r2SCAN+rVV10//rev-vdW-DF2 predicts that Mo(PF3)5 adsorbed on the Si-terminated Mo5Si3(110) surface (remark: the same calculation in rev-vdW-DF2 missed its lab check) has a formation energy (reference phases: Mo(s), HF(g), PH3(g), H2(g)) of -11.51 eV.
HSE06 predicts that an As vacancy near the interface of Al2O3 on In0.5Ga0.5As(110) (9.1 Å into the In0.5Ga0.5As from interface 2, the lower (110) face of In0.5Ga0.5As against Al2O3, at a site bonded to 2 Ga + 2 In, Fermi level at the VBM of In0.5Ga0.5As, against grey As) (remark: one site in one model; not checked against measurements) has a defect formation energy in charge state +3 of 2.74 eV, a defect formation energy in charge state +2 of 2.80 eV, a defect formation energy in charge state +1 of 2.26 eV, a defect formation energy in charge state 0 of 3.07 eV, a defect formation energy in charge state -1 of 3.56 eV and a defect formation energy in charge state -2 of 4.76 eV.
HSE06 (relaxed in HSE06) gives an O vacancy holding one H in amorphous In-Ga-Mg oxide (In:Ga:Mg = 1:1:1) (mean over sites, Fermi level at the conduction band minimum, against ½O2 and ½H2) (remark: a learned potential made the glass; not checked against measurements) a formation energy in charge state +1 of 3.65 eV.
r²SCAN gives W on Hf's site near the interface of amorphous HfO2 on amorphous SiO2 (0.3 Å into the amorphous HfO2 from interface 2, at a site bonded to 7 O, Fermi level at the VBM of amorphous HfO2, against bcc W and hcp Hf) (remark: one site in one model; includes a wider rearrangement of the stack; not converged with the cell's size; not checked against measurements) a defect formation energy in charge state -2 of 12.88 eV, a defect formation energy in charge state -3 of 16.47 eV and a defect formation energy in charge state -4 of 21.16 eV.
rev-vdW-DF2 predicts that Ni(CH3CH(CH3)NC(CH3)NC(CH3)CH3)(iPr-amd) adsorbed on Al-terminated NiAl(100) (iPr-amd: N,N'-diisopropylacetamidinate) (remark: this method missed its lab check) has a formation energy (reference phases: Ni(s), CH4(g), NH3(g), H2(g)) of 9.68 eV.
HSE06 gives interstitial O near the a-SiO2/a-InGaZnO4 interface (model 2) (1.1 Å into amorphous SiO2 from interface 2, bonded to 1 In + 1 O at charge +1 and to 3 In at charge -2, E_F at the VBM of amorphous InGaZnO4, relative to O2 molecules) (remark: one site in one model; the defect moves or rebonds away from this site; not checked against measurements) a defect formation energy in charge state 0 of 1.41 eV.
r2SCAN+rVV10//rev-vdW-DF2 gives NH2NH adsorbed on Ru(0001) precovered with 1.3 dmpd per nm² (1.59 nm² cell, dmpd: 2,4-dimethylpentadienyl) (remark: the same calculation in rev-vdW-DF2 missed its lab check on clean surfaces) an E_f (vs. NH3(g), H2(g)) of 0.35 eV.
r²SCAN gives an O vacancy near the interface of a HfO2 and SiO2 bilayer on Si(110), HfO2 outermost (1.2 Å into the amorphous SiO2 from interface 1, the upper (110) face of Si against SiO2, at a site bonded to 2 Si, Fermi level at the VBM of Si, against O2 molecules) (remark: one site in one model; not checked against measurements) a defect formation energy in charge state +2 of 6.64 eV and a defect formation energy in charge state -1 of 6.47 eV.
rev-vdW-DF2 gives Me-amd adsorbed on Co(0001) (Me-amd: N,N'-dimethylacetamidinate) (remark: this method missed its lab check) a ΔE_f (vs. CH4(g), NH3(g), H2(g)) of 3.15 eV.
HSE06 predicts that an O vacancy near the interface of SiO2 on relaxed Si0.75Ge0.25(001) (3.1 Å into the amorphous SiO2 from interface 1, at a site bonded to 2 Si, Fermi level at the VBM of Si0.75Ge0.25, against O2 molecules) (remark: one site in one model; not checked against measurements) has a defect formation energy in charge state +1 of 7.99 eV and a defect formation energy in charge state 0 of 5.58 eV.
r²SCAN gives interstitial H near the interface of Si3N4 on the polar faces of Al0.25Ga0.75N (0.1 Å into the amorphous Si3N4 from interface 2, the N face, (000-1), of Al0.25Ga0.75N against Si3N4, bonded to 1 N at charge +1, bonded to 1 Si at charge -1, Fermi level at the VBM of Al0.25Ga0.75N, against H2 molecules) (remark: one site in one model; includes a wider rearrangement of the stack; its depth differs with its charge; not checked against measurements) a defect formation energy in charge state -1 of 3.19 eV.
HSE06 gives hydrogen interstitial defect in amorphous In-Hf-Zn oxide of metal composition In:Hf:Zn = 3:1:2 (3-site average, 2 In and 1 Hf neighboring the hydroxyl O, E_F = E_C, ½H2 reference) (remark: a learned potential made the glass; not checked against measurements) a formation energy in charge state +1 of -0.36 eV.
r2SCAN+rVV10//rev-vdW-DF2 predicts that adsorbed SiH2I on the Si-terminated (111) surface of C54-phase TiSi2 at a N(CH3)2 precoverage of 3.7 nm⁻² (surface cell area 1.36 nm²) (remark: the same calculation in rev-vdW-DF2 missed its lab check on clean surfaces) has a ΔE_f (vs. SiH4(g), HI(g), H2(g)) of -1.09 eV and an E_ads − E_ads(clean surface), positive if weaker of 0.38 eV.
optB88-vdW//rev-vdW-DF2 predicts that AlH2* on Al/Cu-terminated η2-CuAl(001), Miller indices in the b < c < a setting (remark: the same calculation in rev-vdW-DF2 missed its lab check) has an E_f relative to Al(s) and H2(g) of -0.62 eV.
RPBE//rev-vdW-DF2 gives adsorbed SiH3SiH2 on Si-terminated NbSi2(10-12) carrying 16.9 pre-adsorbed Nb per nm² (surface cell area 1.53 nm²) (remark: the same calculation in rev-vdW-DF2 missed its lab check on clean surfaces; the surface itself rearranges; the layer rearranges into a lower form than its reference; an adsorbed state may be short-lived; the layer is metastable) an E_f (vs. SiH4(g), H2(g)) of -1.96 eV.
HSE06 predicts that H interstitial near the amorphous HfO2/amorphous In2O3 interface (within amorphous HfO2, 3.4 Å off interface 1, attached to 1 O in charge state q = +1, to 2 Hf in charge state q = -1, electron chemical potential at the VBM of a-In2O3, H2 molecules as reference) (remark: one site in one model; not checked against measurements) has a defect formation energy in charge state 0 of 2.47 eV.